{"compound": "elemental silicon", "system": "Sn substitutional neighboring C at an interstitial site (Sn_Si–C_i), charge +1, spin 1/2, about Cs symmetry, nucleus: C with 3 Si at 1.78 to 1.83 Å, part of the defect and with the most spin", "method": "r²SCAN on HSE06 geometries", "remark": "sensitive to the k-mesh", "site spin magnetisation (Voronoi-cell integration) [electrons]": 0.521}